When electrons in rhombohedral YOF in R-3m is calculated with r2SCAN + SOC, the absolute Seebeck coefficient S(T = 900 K) at doping level N = 1e+18 cm⁻³ is -757 μV/K, the absolute Seebeck coefficient S(T = 900 K) at doping level N = 1e+19 cm⁻³ is -559 μV/K, the absolute Seebeck coefficient S(T = 900 K) at doping level N = 1e+20 cm⁻³ is -360 μV/K and the absolute Seebeck coefficient S(T = 900 K) at doping level N = 1e+21 cm⁻³ is -163 μV/K.
We ran r2SCAN + SOC on electrons in the conduction band of anhydrite (calcium sulfate) in Cmcm and found that its absolute Seebeck coefficient S(T = 900 K) at doping level N = 1e+18 cm⁻³ is -556 μV/K, its absolute Seebeck coefficient S(T = 900 K) at doping level N = 1e+19 cm⁻³ is -359 μV/K, its absolute Seebeck coefficient S(T = 900 K) at doping level N = 1e+20 cm⁻³ is -175 μV/K and its absolute Seebeck coefficient S(T = 900 K) at doping level N = 1e+21 cm⁻³ is -70 μV/K.
When hole carriers in Y$_2$Ba$_2$O$_5$ in C2/m is calculated with HSE06 + SOC, the absolute Seebeck coefficient S(T = 900 K) at doping level N = 1e+18 cm⁻³ is 753 μV/K, the absolute Seebeck coefficient S(T = 900 K) at doping level N = 1e+19 cm⁻³ is 555 μV/K, the absolute Seebeck coefficient S(T = 900 K) at doping level N = 1e+20 cm⁻³ is 358 μV/K and the absolute Seebeck coefficient S(T = 900 K) at doping level N = 1e+21 cm⁻³ is 170 μV/K.
When electrons in the conduction band of PbAgPr in P6$_3$mc is calculated with r2SCAN + SOC (remark: The undoped crystal's own electrons and holes change the coefficient by 10 μV/K or more up to 10²¹ per cm³ at 300 K, up to 10²¹ at 600 K and up to 10²¹ at 900 K, and the second set's often at heavier doping and lower temperature too. Those values hang on the overlap, and on giving electrons and holes the same relaxation time. r2SCAN can close a real gap. In the DFT code and without spin-orbit coupling, HSE06 gives these bands no gap), the absolute Seebeck coefficient S(T = 900 K) at doping level N = 1e+18 cm⁻³ is -34 μV/K, the absolute Seebeck coefficient S(T = 900 K) at doping level N = 1e+19 cm⁻³ is -34 μV/K, the absolute Seebeck coefficient S(T = 900 K) at doping level N = 1e+20 cm⁻³ is -39 μV/K and the absolute Seebeck coefficient S(T = 900 K) at doping level N = 1e+21 cm⁻³ is -56 μV/K.
We ran r2SCAN + SOC on hole carriers in BeZnS$_2$ in Pna2$_1$ and found that its absolute Seebeck coefficient S(T = 900 K) at doping level N = 1e+18 cm⁻³ is 720 μV/K, its absolute Seebeck coefficient S(T = 900 K) at doping level N = 1e+19 cm⁻³ is 522 μV/K, its absolute Seebeck coefficient S(T = 900 K) at doping level N = 1e+20 cm⁻³ is 327 μV/K and its absolute Seebeck coefficient S(T = 900 K) at doping level N = 1e+21 cm⁻³ is 152 μV/K.
We ran r2SCAN + SOC on electrons in the conduction band of Bi$_2$Ca$_2$Ba$_2$Se in I4/mmm (remark: The undoped crystal's own electrons and holes change the coefficient by 10 μV/K or more up to 10¹⁸ per cm³ at 600 K and up to 10¹⁹ at 900 K, and the second set's often at heavier doping and lower temperature too. Those values hang on the gap, and on giving electrons and holes the same relaxation time. r2SCAN usually makes a gap too narrow. HSE06 gives these bands a gap of 0.45 eV) and found that its absolute Seebeck coefficient S(T = 900 K) at doping level N = 1e+18 cm⁻³ is -14 μV/K, its absolute Seebeck coefficient S(T = 900 K) at doping level N = 1e+19 cm⁻³ is -175 μV/K, its absolute Seebeck coefficient S(T = 900 K) at doping level N = 1e+20 cm⁻³ is -151 μV/K and its absolute Seebeck coefficient S(T = 900 K) at doping level N = 1e+21 cm⁻³ is -80 μV/K.
We ran r2SCAN + SOC on holes in GeAs2 in Pbam (remark: The undoped crystal's own electrons and holes change the coefficient by 10 μV/K or more up to 10¹⁸ per cm³ at 900 K, and the second set's often at heavier doping and lower temperature too. Those values hang on the gap, and on giving electrons and holes the same relaxation time. r2SCAN usually makes a gap too narrow. HSE06 gives these bands a gap of 1.24 eV) and found that its absolute Seebeck coefficient S(T = 900 K) at doping level N = 1e+18 cm⁻³ is 470 μV/K, its absolute Seebeck coefficient S(T = 900 K) at doping level N = 1e+19 cm⁻³ is 459 μV/K, its absolute Seebeck coefficient S(T = 900 K) at doping level N = 1e+20 cm⁻³ is 266 μV/K and its absolute Seebeck coefficient S(T = 900 K) at doping level N = 1e+21 cm⁻³ is 83 μV/K.
We ran HSE06 + SOC on hole carriers in GaGeS in R$\bar{3}$m and found that its absolute Seebeck coefficient S(T = 900 K) at doping level N = 1e+18 cm⁻³ is 343 μV/K, its absolute Seebeck coefficient S(T = 900 K) at doping level N = 1e+19 cm⁻³ is 345 μV/K and its absolute Seebeck coefficient S(T = 900 K) at doping level N = 1e+20 cm⁻³ is 175 μV/K.
We ran HSE06 + SOC on hole carriers in AlBiO$_3$ in Pcca and found that its absolute Seebeck coefficient S(T = 900 K) at doping level N = 1e+18 cm⁻³ is 755 μV/K, its absolute Seebeck coefficient S(T = 900 K) at doping level N = 1e+19 cm⁻³ is 556 μV/K, its absolute Seebeck coefficient S(T = 900 K) at doping level N = 1e+20 cm⁻³ is 359 μV/K and its absolute Seebeck coefficient S(T = 900 K) at doping level N = 1e+21 cm⁻³ is 172 μV/K.
We ran HSE06 + SOC on electrons in the conduction band of P-gold(I) bromide and found that its absolute Seebeck coefficient S(T = 900 K) at doping level N = 1e+18 cm⁻³ is -711 μV/K, its absolute Seebeck coefficient S(T = 900 K) at doping level N = 1e+19 cm⁻³ is -514 μV/K, its absolute Seebeck coefficient S(T = 900 K) at doping level N = 1e+20 cm⁻³ is -323 μV/K and its absolute Seebeck coefficient S(T = 900 K) at doping level N = 1e+21 cm⁻³ is -158 μV/K.
When electrons in AgReO4 in I41/a is calculated with r2SCAN + SOC, the absolute Seebeck coefficient S(T = 900 K) at doping level N = 1e+18 cm⁻³ is -716 μV/K, the absolute Seebeck coefficient S(T = 900 K) at doping level N = 1e+19 cm⁻³ is -518 μV/K, the absolute Seebeck coefficient S(T = 900 K) at doping level N = 1e+20 cm⁻³ is -321 μV/K and the absolute Seebeck coefficient S(T = 900 K) at doping level N = 1e+21 cm⁻³ is -137 μV/K.
When electrons in the conduction band of ordered Hg$_{0.5}$Zn$_{0.5}$O in R$\bar{3}$m is calculated with HSE06 + SOC, the absolute Seebeck coefficient S(T = 900 K) at doping level N = 1e+18 cm⁻³ is -649 μV/K, the absolute Seebeck coefficient S(T = 900 K) at doping level N = 1e+19 cm⁻³ is -453 μV/K, the absolute Seebeck coefficient S(T = 900 K) at doping level N = 1e+20 cm⁻³ is -274 μV/K and the absolute Seebeck coefficient S(T = 900 K) at doping level N = 1e+21 cm⁻³ is -120 μV/K.
When electrons in the conduction band of Li$_2$B$_6$O$_9$F$_2$ in Cc is calculated with r2SCAN + SOC, the absolute Seebeck coefficient S(T = 900 K) at doping level N = 1e+18 cm⁻³ is -582 μV/K, the absolute Seebeck coefficient S(T = 900 K) at doping level N = 1e+19 cm⁻³ is -385 μV/K, the absolute Seebeck coefficient S(T = 900 K) at doping level N = 1e+20 cm⁻³ is -196 μV/K and the absolute Seebeck coefficient S(T = 900 K) at doping level N = 1e+21 cm⁻³ is -39 μV/K.
When hole carriers in Zn$_3$TeSe$_2$ in Cc is calculated with r2SCAN + SOC, the absolute Seebeck coefficient S(T = 900 K) at doping level N = 1e+18 cm⁻³ is 651 μV/K, the absolute Seebeck coefficient S(T = 900 K) at doping level N = 1e+19 cm⁻³ is 453 μV/K, the absolute Seebeck coefficient S(T = 900 K) at doping level N = 1e+20 cm⁻³ is 263 μV/K and the absolute Seebeck coefficient S(T = 900 K) at doping level N = 1e+21 cm⁻³ is 108 μV/K.
We ran HSE06 + SOC on hole carriers in Ba$_3$In$_2$P$_4$O$_{16}$ in P2$_1$/c (remark: The holes are so heavy that they may hop rather than move in bands, which the calculation assumes) and found that its absolute Seebeck coefficient S(T = 900 K) at doping level N = 1e+18 cm⁻³ is 821 μV/K, its absolute Seebeck coefficient S(T = 900 K) at doping level N = 1e+19 cm⁻³ is 622 μV/K, its absolute Seebeck coefficient S(T = 900 K) at doping level N = 1e+20 cm⁻³ is 424 μV/K and its absolute Seebeck coefficient S(T = 900 K) at doping level N = 1e+21 cm⁻³ is 227 μV/K.
When hole carriers in Ti$_2$TeSe$_6$ in C2/m is calculated with r2SCAN + SOC (remark: The undoped crystal's own electrons and holes change the coefficient by 10 μV/K or more up to 10¹⁹ per cm³ at 300 K, up to 10²⁰ at 600 K and up to 10²⁰ at 900 K, and the second set's often at heavier doping and lower temperature too. Those values hang on the gap, and on giving electrons and holes the same relaxation time. r2SCAN usually makes a gap too narrow. HSE06 gives these bands a gap of 0.38 eV), the absolute Seebeck coefficient S(T = 900 K) at doping level N = 1e+18 cm⁻³ is 16 μV/K, the absolute Seebeck coefficient S(T = 900 K) at doping level N = 1e+19 cm⁻³ is 22 μV/K, the absolute Seebeck coefficient S(T = 900 K) at doping level N = 1e+20 cm⁻³ is 72 μV/K and the absolute Seebeck coefficient S(T = 900 K) at doping level N = 1e+21 cm⁻³ is 92 μV/K.
When electrons in the conduction band of 6H-zinc sulphide in P6$_3$mc is calculated with r2SCAN + SOC, the absolute Seebeck coefficient S(T = 900 K) at doping level N = 1e+18 cm⁻³ is -434 μV/K and the absolute Seebeck coefficient S(T = 900 K) at doping level N = 1e+20 cm⁻³ is -85 μV/K.
When electrons in the conduction band of NbBa$_2$N$_3$ in C2/c is calculated with r2SCAN + SOC, the absolute Seebeck coefficient S(T = 900 K) at doping level N = 1e+18 cm⁻³ is -668 μV/K, the absolute Seebeck coefficient S(T = 900 K) at doping level N = 1e+19 cm⁻³ is -470 μV/K, the absolute Seebeck coefficient S(T = 900 K) at doping level N = 1e+20 cm⁻³ is -276 μV/K and the absolute Seebeck coefficient S(T = 900 K) at doping level N = 1e+21 cm⁻³ is -124 μV/K.
We ran r2SCAN + SOC on hole carriers in RhGaS$_3$ in Pnma and found that its absolute Seebeck coefficient S(T = 900 K) at doping level N = 1e+18 cm⁻³ is 784 μV/K, its absolute Seebeck coefficient S(T = 900 K) at doping level N = 1e+19 cm⁻³ is 587 μV/K, its absolute Seebeck coefficient S(T = 900 K) at doping level N = 1e+20 cm⁻³ is 389 μV/K and its absolute Seebeck coefficient S(T = 900 K) at doping level N = 1e+21 cm⁻³ is 199 μV/K.
When hole carriers in Ca$_5$Si$_2$N$_6$ in C2/m is calculated with HSE06 + SOC, the absolute Seebeck coefficient S(T = 900 K) at doping level N = 1e+18 cm⁻³ is 749 μV/K, the absolute Seebeck coefficient S(T = 900 K) at doping level N = 1e+19 cm⁻³ is 551 μV/K, the absolute Seebeck coefficient S(T = 900 K) at doping level N = 1e+20 cm⁻³ is 353 μV/K and the absolute Seebeck coefficient S(T = 900 K) at doping level N = 1e+21 cm⁻³ is 160 μV/K.
When electrons in the conduction band of Zn$_2$Ge$_3$O$_8$ in C2/m is calculated with r2SCAN + SOC, the absolute Seebeck coefficient S(T = 900 K) at doping level N = 1e+18 cm⁻³ is -479 μV/K, the absolute Seebeck coefficient S(T = 900 K) at doping level N = 1e+19 cm⁻³ is -284 μV/K and the absolute Seebeck coefficient S(T = 900 K) at doping level N = 1e+20 cm⁻³ is -115 μV/K.
We ran HSE06 + SOC on hole carriers in titanium dioxide-II and found that its absolute Seebeck coefficient S(T = 900 K) at doping level N = 1e+18 cm⁻³ is 821 μV/K, its absolute Seebeck coefficient S(T = 900 K) at doping level N = 1e+19 cm⁻³ is 623 μV/K, its absolute Seebeck coefficient S(T = 900 K) at doping level N = 1e+20 cm⁻³ is 426 μV/K and its absolute Seebeck coefficient S(T = 900 K) at doping level N = 1e+21 cm⁻³ is 242 μV/K.
We ran r2SCAN + SOC on hole carriers in barium metatantalate in P$\bar{3}$1m and found that its absolute Seebeck coefficient S(T = 900 K) at doping level N = 1e+18 cm⁻³ is 747 μV/K, its absolute Seebeck coefficient S(T = 900 K) at doping level N = 1e+19 cm⁻³ is 549 μV/K, its absolute Seebeck coefficient S(T = 900 K) at doping level N = 1e+20 cm⁻³ is 356 μV/K and its absolute Seebeck coefficient S(T = 900 K) at doping level N = 1e+21 cm⁻³ is 191 μV/K.
When electrons in the conduction band of barium zirconate in R$\bar{3}$c is calculated with r2SCAN + SOC, the absolute Seebeck coefficient S(T = 900 K) at doping level N = 1e+18 cm⁻³ is -697 μV/K, the absolute Seebeck coefficient S(T = 900 K) at doping level N = 1e+19 cm⁻³ is -499 μV/K, the absolute Seebeck coefficient S(T = 900 K) at doping level N = 1e+20 cm⁻³ is -305 μV/K and the absolute Seebeck coefficient S(T = 900 K) at doping level N = 1e+21 cm⁻³ is -136 μV/K.